Formula, Symmetry, System, Method, Remark, Result
3C-SiC, F-43m, "silicon monovacancy (V_{Si}), 3C polytype, charge +1, spin 1/2, about C2v symmetry, nucleus: C with 4 Si at 1.89 to 1.90 Å, 5.43 Å from the atom with the most spin, mean of 4 alike", PBEsol on HSE06 geometries, "a lower, rearranged state exists; the state is in doubt; may be spin-contaminated", "¹³C isotropic hyperfine parameter a_iso -2.50 MHz; dipolar part of the ¹³C hyperfine interaction, (A∥ − A_iso)/2 -0.93 MHz; Voronoi atomic spin population ρ -0.009 electrons"
C, Fd-3m, "fluorine at a substitutional site (F_{C}), charge +2, spin 1/2, about C3v symmetry, nucleus: C with 4 C at 1.53 to 1.55 Å, 2.53 Å from the atom with the most spin, mean of 3 alike, the lower in isotropic coupling's size of 2 such", r2SCAN on HSE06 geometries, in a test radical the isotropic part was over 25% off the all-electron value, "¹³C isotropic hyperfine parameter a_iso 10.5 MHz; dipolar part of the ¹³C hyperfine interaction, (A∥ − A_iso)/2 1.00 MHz"